| Compound | Space group | Theory | Remark | Magnetization M [Bohr magnetons per atom] |
|---|---|---|---|---|
| Ni3Zn | I4/mmm | r2SCAN | - | 0.39 |
| wurtz-stannite AgCd2GaSe4 | - | r²SCAN+rVV10 | - | 0.00 |
| half-Heusler MnPdTe | - | r²SCAN+rVV10 | - | 0.00 |
| CaMg2Pt | Cmcm | r2SCAN | - | 0.00 |
| MgNi2Sb | Fm-3m | r²SCAN+rVV10 | - | 0.00 |
| SrBe2TiO5 | R3m | r2SCAN | - | 0.00 |
| CaNi4Si2 | P42/mnm | r2SCAN | - | 0.00 |
| tetragonal BiOCl | P4/nmm | r²SCAN+D4 | - | 0.00 |
| Li3SbSe4 | P-43m | HSE06 | - | 0.00 |
| BaThAs2 | Fd-3m | r²SCAN+rVV10 | - | 0.00 |
| Na3Cr3Ti2O10 | Cm | r²SCAN+U | - | 0.00 |
| Ca2Mn3O8 | R-3m | r²SCAN+rVV10 | the magnetic order is undecided | 0.69 |
| LaCo2AsN | Cmcm | r2SCAN | - | 0.00 |
| Ni2Bi2Sb | P6_3/mmc | r2SCAN | - | 0.00 |
| KScV3O5 | P2/m | r²SCAN+U | - | 0.00 |
| Sr2SmAlO5 | Fmmm | HSE06 | 4f moments left out | 0.00 |